r2SCAN+U run on HfGeMoO6 in P4_2nm finished: distance to the next valence band of its spin = 0.00 eV
GW (G₀W₀@r2SCAN) run on IrP2 in P2_1/c finished: calculated least direct gap = 2.01 eV, quasiparticle weight at valence top = 0.80, quasiparticle weight at conduction bottom = 0.78, calculated band gap with spin-orbit coupling = 1.18 eV, calculated least direct gap with spin-orbit coupling = 1.98 eV; vs expt.: optical gap 1.0 eV (arsenopyrite, powder, 295 K, approximate, diffuse reflectance)
DFT (r2SCAN) run on NbMn2Pt in P4/mmm finished: electrons per atom (filled shells, Nb 4d) = 4.4, band centre from the Fermi level (filled shells, Nb 4d) = -2.55 eV, electrons per atom (filled shells, Mn 3d) = 5.6, band centre from the Fermi level (filled shells, Mn 3d) = -2.72 eV, electrons per atom (filled shells, Pt 5d) = 9.0, band centre from the Fermi level (filled shells, Pt 5d) = -3.91 eV
DFT (r2SCAN) run on MgZr2Nb in C2/m finished: field gradient Vzz (Mg) = -1.51 ×10²¹ V/m², field gradient's asymmetry (Mg) = 0.35, quadrupole coupling size (Mg) = 7.27 MHz, highest NQR line (Mg) = 2.13 MHz, field gradient Vzz (Zr) = 4.91 ×10²¹ V/m², field gradient's asymmetry (Zr) = 0.50
r2SCAN+U+rVV10 run on Mn2(TeO3)Br2 in P2_1/m finished: electron mass (at 4° from the normal to the bc plane) = 1.0 m_e, electron mass (along b) = 2.5 m_e, electron mass (at 4° from c) = 3.1 m_e
DFT (r2SCAN) run on Ag2ZnSn in P4/mmm finished: states at the Fermi level per eV per atom of its element (Ag 4d) = 0.043, states at the Fermi level per eV per atom of its element (Zn 3d) = 0.006, states at the Fermi level per eV per atom of its element (Sn 5s) = 0.092, states at the Fermi level per eV per atom of its element (Sn 5p) = 0.38
r2SCAN+rVV10 shifted to the HSE06 gap run on Y2Ag2TeSe3 in Cm finished: refractive index at 589 nm (along b) = 3.26, refractive index at 589 nm (at 11° from a) = 3.31, refractive index at 589 nm (at 12° from c) = 3.40
r2SCAN+rVV10 run on Fr2Cl13 in P-1 finished: states at the Fermi level = 0.079 per eV per atom
r2SCAN+U run on Sr2MnNbO6 in I4/mmm finished: distance to the next valence band of its spin = 1.70 eV
DFT (r2SCAN) run on Ba2CuN2 in I4/mmm finished: interband ε2 (3 eV) = 2.4, interband ε2 (5 eV) = 3.6
r2SCAN+U run on CrP4O12 in C2/c finished: electron mass (at 5° from c) = 6.7 m_e, electron mass (along b) = 34 m_e
r2SCAN+rVV10 run on Rb2PuI2Cl4 in C2/m finished: electron mass (at 21° from the normal to the ab plane) = 8.9 m_e, electron mass (along b) = 29 m_e